DFT results

At the PBEsol level, ZnSrBaN2 (I4mm) (remark: doubtful: two programs disagree under PBEsol) shows a m_e* of 1.05 m_e. At the optB88-vdW level, Mg3Zn5S7Se (P3m1) shows a m_e* of 0.19 m_e.